We ran DFT (r2SCAN) on a Lu$_{\mathrm{Hf}}$-C$_{\mathrm{O}}$ pair in monoclinic hafnium oxide and found that its lowest calculated energy vs. the NN pair (charge -3, separation 4.6 Å) is -0.47 eV and its lowest calculated energy vs. the NN pair (charge -3, separation 4.92 Å) is -0.55 eV.
We ran DFT (r2SCAN) on a Nb$_{\mathrm{Mo}}$-F$_{\mathrm{S}}$ pair in 2H-molybdenum disulfide and found that its lowest calculated energy vs. the NN pair (charge 0, separation 3.98 Å) is 0.38 eV, its lowest calculated energy vs. the NN pair (charge 0, separation 4.61 Å) is 0.64 eV and its lowest calculated energy vs. the NN pair (charge 0, separation 5.08 Å) is 0.37 eV.
We ran DFT (r2SCAN) on a N$_{\mathrm{O}}$-In$_{\mathrm{Zn}}$ pair in wurtzite zinc oxide (P6$_{3}$mc) and found that its lowest calculated energy vs. the NN pair (charge 0, separation 3.23 Å) is 0.16 eV, its lowest calculated energy vs. the NN pair (charge 0, separation 3.79 Å) is 0.38 eV and its lowest calculated energy vs. the NN pair (charge 0, separation 4.57 Å) is 0.45 eV.
When Hf on Zr's site next to Nb on Zr's site in monoclinic ZrO2 (P21/c) is calculated with DFT (r2SCAN), the lowest calculated energy vs. the NN pair (charge +1, separation 4.56 Å) is 0.00 eV.